{"formula": "α-cristobalite SiO2(101) with 4.9 single silanols per nm²", "case": "band of the C-H stretch of CH bonded to two C and O (3 modes per cell) at the reacting site after the step O-H* + Hf(OiPr)4 → O-Hf(OiPr)3* + iPrOH, 1.6 nm² cell", "xc": "rev-vdW-DF2", "remark": "the product may have lower forms", "mean length of the bonds involved in the stretch [angstrom]": 1.109}